Simulation summary

1. Ta$_3$W$_2$Mo in P4/mmm, No. 123: PBEsol+DMFT largest lasting magnetic moment of any d shell in the paramagnetic regime 0.111 Bohr magnetons, maximum equal-time d-shell moment 1.726 Bohr magnetons, mass enhancement m*/m 1.020
2. YPt$_5$Te in P4/mmm, No. 123: HSE calculated band gap 0.00 eV
3. AgIn$_3$Ga$_2$S$_4$Se$_4$ in P$\bar{4}$, No. 81: GGA-PBEsol E$_{form}$ -0.52 eV atom⁻¹
4. Sr2Fe2OSe2F2 in I4/mmm, at 12 GPa: GGA-PBEsol (remark: doubtful: two programs disagree under PBEsol) N(E) within ~0.2 eV of E$_F$ 0.477 states/eV per atom, degree of spin polarisation around E$_F$ -9.75 %
5. Ta$_2$Ti$_3$CN$_4$ in P3m1, No. 156: GGA-PBEsol average volume per atom 10.2 Å³/atom
6. Ba3SiS4O in R3m: r²SCAN lowest ω$_{opt}$(Γ) (< 0 if imaginary) 30.58 1/cm
7. Ta4GeSn3 in P-43m: rev-vdW-DF2 average volume per atom 29.8 Å³/atom
8. K2CdSiSe4 in I-42m: r²SCAN E$_{form}$ -0.89 eV atom⁻¹